HSE06 (relaxed in HSE06) run on F occupying the oxygen site in underdense a-InGaZnO4 (ρ = 5.53 g cm⁻³), on the site of the oxygen atom that had bonds of 1.86, 1.96 and 2.11 Å to Ga, Zn and In, E_F at the bottom of the conduction band, with respect to ½F2 and ½O2 (remark: a learned potential made the glass; not checked against measurements; one site in one model) finished: formation energy (charge +1) = -0.78 eV